Ge (P43212)
functional: Tersoff (force field)
shear modulus (Hill average): 22.03 GPa
Young's modulus (Hill average): 54.14 GPa
energy relative to the P63/mmc structure: 484.7 meV/atom
Poisson's ratio (Hill average): 0.229
Vickers hardness (empirical estimate): 3.327 GPa
longitudinal speed of sound in a polycrystal: 3.364 km/s
experimental value: Ge (Fd-3m): shear modulus 56.4 GPa (treated as isotropic solid), Young's modulus 131.1 GPa (298 K), Poisson's ratio 0.273 (300 K), longitudinal speed of sound 5.18 km/s (293 K); Ge (diamond, Fd-3m): Knoop hardness 780 kgf/mm², or 7.65 GPa (300 K)